MnCoSi2 (space group P4/mmm) by r²SCAN + SOC => MCA constant 0.026 MJ/m³, magnetocrystalline anisotropy energy 0.0066 meV per magnetic atom
Sr2YNi9 (space group R-3m) by r²SCAN + SOC => MCA constant 0.10 MJ/m³, magnetocrystalline anisotropy energy 0.015 meV per magnetic atom
Na2MnRh2Se6 (space group C2/m) by r²SCAN + SOC => MCA constant 0.021 MJ/m³, magnetocrystalline anisotropy energy 0.032 meV per magnetic atom
Zr3Fe8In (space group R3m) by r²SCAN + SOC => MCA constant -0.36 MJ/m³, magnetocrystalline anisotropy energy -0.049 meV per magnetic atom
Li2Cu2IrO6 (space group C2/m) by r²SCAN + SOC => MCA constant 4.09 MJ/m³, magnetocrystalline anisotropy energy 0.97 meV per magnetic atom
Ti5WMn6 (space group Cmmm) by r²SCAN + SOC => MCA constant 0.16 MJ/m³, magnetocrystalline anisotropy energy 0.026 meV per magnetic atom, anisotropy field 1.8 T
alpha-Co3Sn2 by r²SCAN + SOC => MCA constant 0.48 MJ/m³, magnetocrystalline anisotropy energy 0.077 meV per magnetic atom, anisotropy field 1.9 T, magnetic hardness parameter 1.21, theoretical limit of the magnetic energy product (BH)_max 82 kJ/m³
HfTiAu6 (space group Pmm2) by r²SCAN + SOC => MCA constant 0.050 MJ/m³, magnetocrystalline anisotropy energy 0.044 meV per magnetic atom